DFT results

r2SCAN gives Ge-site-doped SiGe (F-43m) with 2.2×10²⁰ Al atoms per cm³ (0.926% of that sublattice) (ordered alloy, neutral dopants in a periodic supercell, undoped r2SCAN lattice parameters, without SOC) (remark: not checked against measurements) a dopant scattering potential for holes (rms matrix element times cell volume, between states 0.38 Å⁻¹ apart and 0.14 eV from the band edge) of 84 eV Å³.
LAK on r2SCAN geometries predicts that InAs (F-43m) with Mg on 3.12% of the In sites (5.6×10²⁰ cm⁻³) (periodic array of neutral dopants, at the undoped r2SCAN+rVV10 lattice, no spin-orbit coupling) (remark: not checked against measurements) has a dopant scattering potential for holes (rms matrix element times cell volume, between states 0.52 Å⁻¹ apart and 0.24 eV from the band edge) of 14 eV Å³.
LAK on r2SCAN+rVV10 geometries gives 2H-MoTe2 (space group P63/mmc) with Ta replacing 3.12% of the Mo atoms (4.1×10²⁰ cm⁻³) (non-SOC calculation, bulk layered phase, ordered array of charge-neutral dopants, undoped lattice constants from r2SCAN+rVV10) (remark: not checked against measurements) a dopant scattering potential for holes (rms matrix element times cell volume, between states 0.89 Å⁻¹ apart and 0.13 eV from the band edge) of 47 eV Å³.
TASK on r2SCAN geometries predicts that the F-43m phase of SiGe with Al-for-Si substitution at 6.25% of the Si positions (doping level 1.5×10²¹ cm⁻³) (ordered alloy, neutral dopants in a periodic supercell, undoped r2SCAN lattice parameters, without SOC) (remark: not checked against measurements) has a dopant scattering potential for holes (rms matrix element times cell volume, between states 0.80 Å⁻¹ apart and 0.36 eV from the band edge) of 90 eV Å³.
r2SCAN on r2SCAN+rVV10 geometries predicts that 2H-WSe2 (P63/mmc) with As on 1.56% of the Se sites (5.0×10²⁰ cm⁻³) (bulk layered crystal, periodic array of neutral dopants, at the undoped r2SCAN+rVV10 lattice, no spin-orbit coupling) (remark: not checked against measurements) has a dopant scattering potential for holes (rms matrix element times cell volume, between states 0.95 Å⁻¹ apart and 0.27 eV from the band edge) of 8 eV Å³.
LAK on r2SCAN geometries gives Ge (Fd-3m) with Ga on 3.12% of the Ge sites (1.4×10²¹ cm⁻³) (periodic array of neutral dopants, at the undoped r2SCAN lattice, no spin-orbit coupling, conduction band edge taken at L) (remark: not checked against measurements) a dopant scattering potential for holes (rms matrix element times cell volume, between states 0.78 Å⁻¹ apart and 0.40 eV from the band edge) of 77 eV Å³.
r2SCAN predicts that Si3Ge (P-4m2) with B on 3.12% of the Ge sites (3.8×10²⁰ cm⁻³) (ordered alloy, periodic array of neutral dopants, at the undoped r2SCAN lattice, no spin-orbit coupling) (remark: not checked against measurements) has a dopant scattering potential for holes (rms matrix element times cell volume, between states 0.49 Å⁻¹ apart and 0.25 eV from the band edge) of 16 eV Å³.
HSE06 on r2SCAN geometries gives Ge-site-doped SiGe (F-43m) with 8.7×10²⁰ Al atoms per cm³ (3.7% of that sublattice) (ordered alloy, neutral dopants in a periodic supercell, undoped r2SCAN lattice parameters, without SOC) (remark: not checked against measurements) a dopant scattering potential for holes (rms matrix element times cell volume, between states 0.65 Å⁻¹ apart and 0.43 eV from the band edge) of 42 eV Å³.
LAK on r2SCAN geometries gives Ge (Fd-3m) with Tl on 3.12% of the Ge sites (1.4×10²¹ cm⁻³) (periodic array of neutral dopants, at the undoped r2SCAN lattice, no spin-orbit coupling, conduction band edge taken at L) (remark: not checked against measurements) a dopant scattering potential for holes (rms matrix element times cell volume, between states 0.78 Å⁻¹ apart and 0.40 eV from the band edge) of 160 eV Å³.
r2SCAN predicts that In-site-doped InAs (F-43m) with 6.6×10²⁰ Mg atoms per cm³ (3.7% of that sublattice) (neutral dopants in a periodic supercell, lattice constants fixed at the undoped r2SCAN+rVV10 values, without SOC) (remark: not checked against measurements) has a dopant scattering potential for holes (rms matrix element times cell volume, between states 0.60 Å⁻¹ apart and 0.28 eV from the band edge) of 7 eV Å³.
r2SCAN gives Si (Fd-3m) with In on 1.56% of the Si sites (7.7×10²⁰ cm⁻³) (periodic array of neutral dopants, at the undoped r2SCAN lattice, no spin-orbit coupling) (remark: not checked against measurements) a dopant scattering potential for holes (rms matrix element times cell volume, between states 0.58 Å⁻¹ apart and 0.29 eV from the band edge) of 120 eV Å³.
r2SCAN predicts that P-site-doped InP (F-43m) with 6.1×10²⁰ Ge atoms per cm³ (3.12% of that sublattice) (neutral dopants in a periodic supercell, lattice constants fixed at the undoped r2SCAN+rVV10 values, without SOC) (remark: not checked against measurements) has a dopant scattering potential for holes (rms matrix element times cell volume, between states 0.53 Å⁻¹ apart and 0.23 eV from the band edge) of 130 eV Å³.
r2SCAN gives silicon (space group Fd-3m) substitutionally doped with boron to 7.7×10²⁰ atoms/cm³ (1.56 atomic percent) (non-SOC calculation, ordered array of neutral impurities, host at its undoped r2SCAN lattice constants) (remark: not checked against measurements) a dopant scattering potential for holes (rms matrix element times cell volume, between states 0.58 Å⁻¹ apart and 0.29 eV from the band edge) of 30 eV Å³.
LAK on r2SCAN geometries gives silicon (space group Fd-3m) substitutionally doped with aluminum to 7.7×10²⁰ atoms/cm³ (1.56 atomic percent) (non-SOC calculation, ordered array of neutral impurities, host at its undoped r2SCAN lattice constants) (remark: not checked against measurements) a dopant scattering potential for holes (rms matrix element times cell volume, between states 0.58 Å⁻¹ apart and 0.29 eV from the band edge) of 84 eV Å³.
HSE06 on r2SCAN geometries gives GaAs (F-43m) with C on 3.7% of the As sites (8.1×10²⁰ cm⁻³) (periodic array of neutral dopants, at the undoped r2SCAN lattice, no spin-orbit coupling) (remark: not checked against measurements) a dopant scattering potential for holes (rms matrix element times cell volume, between states 0.64 Å⁻¹ apart and 0.34 eV from the band edge) of 13 eV Å³.
r2SCAN gives hexagonal GaN (P63mc) in which Mg substitutes for 1.39% of the Ga (dopant concentration 6.1×10²⁰ cm⁻³) (non-SOC calculation, ordered array of neutral impurities, host at its undoped r2SCAN lattice constants) (remark: not checked against measurements) a dopant scattering potential for holes (rms matrix element times cell volume, between states 0.40 Å⁻¹ apart and 0.08 eV from the band edge) of 45 eV Å³.
r2SCAN predicts that gallium-doped Si3Ge (P-4m2) containing 3.8×10²⁰ cm⁻³ of substitutional Ga_Ge (3.12% of that sublattice) (ordered alloy, neutral dopants in a periodic supercell, undoped r2SCAN lattice parameters, without SOC) (remark: not checked against measurements) has a dopant scattering potential for holes (rms matrix element times cell volume, between states 0.49 Å⁻¹ apart and 0.25 eV from the band edge) of 30 eV Å³.
HSE06 on r2SCAN geometries gives Si3Ge (P-4m2) with Ga on 4.17% of the Si sites (1.5×10²¹ cm⁻³) (ordered alloy, periodic array of neutral dopants, site beside 2 Si and 2 Ge, at the undoped r2SCAN lattice, site symmetry mm2, no spin-orbit coupling) (remark: not checked against measurements; another form is close in energy, and other methods may prefer it) a dopant scattering potential for holes (rms matrix element times cell volume, between states 0.81 Å⁻¹ apart and 0.34 eV from the band edge) of 110 eV Å³.
LAK on r2SCAN geometries gives Ge (Fd-3m) with Al on 3.12% of the Ge sites (1.4×10²¹ cm⁻³) (periodic array of neutral dopants, at the undoped r2SCAN lattice, no spin-orbit coupling, conduction band edge taken at L) (remark: not checked against measurements) a dopant scattering potential for holes (rms matrix element times cell volume, between states 0.78 Å⁻¹ apart and 0.40 eV from the band edge) of 69 eV Å³.
TASK on r2SCAN geometries predicts that SiGe (F-43m) with Ga on 3.7% of the Ge sites (8.7×10²⁰ cm⁻³) (ordered alloy, periodic array of neutral dopants, at the undoped r2SCAN lattice, no spin-orbit coupling) (remark: not checked against measurements) has a dopant scattering potential for holes (rms matrix element times cell volume, between states 0.65 Å⁻¹ apart and 0.43 eV from the band edge) of 41 eV Å³.
TASK on r2SCAN geometries gives Si3Ge (P-4m2) with Al on 1.56% of the Ge sites (1.9×10²⁰ cm⁻³) (ordered alloy, periodic array of neutral dopants, at the undoped r2SCAN lattice, no spin-orbit coupling) (remark: not checked against measurements) a dopant scattering potential for holes (rms matrix element times cell volume, between states 0.40 Å⁻¹ apart and 0.08 eV from the band edge) of 220 eV Å³.
LAK on r2SCAN geometries predicts that As-site-doped GaAs (F-43m) with 6.9×10²⁰ Si atoms per cm³ (3.12% of that sublattice) (non-SOC calculation, ordered array of neutral impurities, host at its undoped r2SCAN lattice constants) (remark: not checked against measurements) has a dopant scattering potential for holes (rms matrix element times cell volume, between states 0.55 Å⁻¹ apart and 0.27 eV from the band edge) of 61 eV Å³.
r2SCAN gives silicon (space group Fd-3m) substitutionally doped with aluminum to 3.9×10²⁰ atoms/cm³ (0.781 atomic percent) (non-SOC calculation, ordered array of neutral impurities, host at its undoped r2SCAN lattice constants) (remark: not checked against measurements) a dopant scattering potential for holes (rms matrix element times cell volume, between states 0.50 Å⁻¹ apart and 0.23 eV from the band edge) of 51 eV Å³.
HSE06 on r2SCAN geometries gives Si (Fd-3m) with B on 0.781% of the Si sites (3.9×10²⁰ cm⁻³) (periodic array of neutral dopants, at the undoped r2SCAN lattice, no spin-orbit coupling) (remark: not checked against measurements) a dopant scattering potential for holes (rms matrix element times cell volume, between states 0.50 Å⁻¹ apart and 0.23 eV from the band edge) of 18 eV Å³.
LAK on r2SCAN geometries gives cubic SiC (3C, F-43m) with 6.25% of the silicon atoms replaced by boron (3.0×10²¹ cm⁻³) (non-SOC calculation, ordered array of neutral impurities, host at its undoped r2SCAN lattice constants) (remark: not checked against measurements) a dopant scattering potential for holes (rms matrix element times cell volume, between states 1.02 Å⁻¹ apart and 0.17 eV from the band edge) of 32 eV Å³.
TASK on r2SCAN geometries gives silicon (space group Fd-3m) substitutionally doped with aluminum to 9.2×10²⁰ atoms/cm³ (1.85 atomic percent) (non-SOC calculation, ordered array of neutral impurities, host at its undoped r2SCAN lattice constants) (remark: not checked against measurements) a dopant scattering potential for holes (rms matrix element times cell volume, between states 0.67 Å⁻¹ apart and 0.38 eV from the band edge) of 43 eV Å³.
HSE06 on r2SCAN geometries gives the F-43m phase of InAs with Ge-for-As substitution at 6.25% of the As positions (doping level 1.1×10²¹ cm⁻³) (neutral dopants in a periodic supercell, lattice constants fixed at the undoped r2SCAN+rVV10 values, without SOC) (remark: not checked against measurements) a dopant scattering potential for holes (rms matrix element times cell volume, between states 0.73 Å⁻¹ apart and 0.26 eV from the band edge) of 120 eV Å³.
TASK on r2SCAN geometries predicts that In-site-doped InAs (F-43m) with 5.6×10²⁰ Zn atoms per cm³ (3.12% of that sublattice) (neutral dopants in a periodic supercell, lattice constants fixed at the undoped r2SCAN+rVV10 values, without SOC) (remark: not checked against measurements) has a dopant scattering potential for holes (rms matrix element times cell volume, between states 0.52 Å⁻¹ apart and 0.24 eV from the band edge) of 31 eV Å³.
TASK on r2SCAN geometries predicts that 3C-SiC (F-43m) with B on 3.12% of the Si sites (1.5×10²¹ cm⁻³) (periodic array of neutral dopants, at the undoped r2SCAN lattice, no spin-orbit coupling) (remark: not checked against measurements) has a dopant scattering potential for holes (rms matrix element times cell volume, between states 0.72 Å⁻¹ apart and 0.16 eV from the band edge) of 25 eV Å³.
TASK on r2SCAN geometries gives 4H-SiC (P63mc) with B on 0.781% of the Si sites (3.8×10²⁰ cm⁻³) (periodic array of neutral dopants, site beside 4 C (hexagonal), at the undoped r2SCAN lattice, site symmetry 3m, no spin-orbit coupling) (remark: not checked against measurements; another form is close in energy, and other methods may prefer it) a dopant scattering potential for holes (rms matrix element times cell volume, between states 0.31 Å⁻¹ apart and 0.06 eV from the band edge) of 100 eV Å³.
TASK on r2SCAN geometries gives cubic diamond (Fd-3m) with 1.56% substitution of C by B (dopant density 2.8×10²¹ cm⁻³) (non-SOC calculation, ordered array of neutral impurities, host at its undoped r2SCAN lattice constants) (remark: not checked against measurements) a dopant scattering potential for holes (rms matrix element times cell volume, between states 0.88 Å⁻¹ apart and 0.72 eV from the band edge) of 3 eV Å³.
HSE06 on r2SCAN geometries predicts that the F-43m phase of InAs with Be-for-In substitution at 6.25% of the In positions (doping level 1.1×10²¹ cm⁻³) (neutral dopants in a periodic supercell, lattice constants fixed at the undoped r2SCAN+rVV10 values, without SOC) (remark: not checked against measurements) has a dopant scattering potential for holes (rms matrix element times cell volume, between states 0.73 Å⁻¹ apart and 0.26 eV from the band edge) of 12 eV Å³.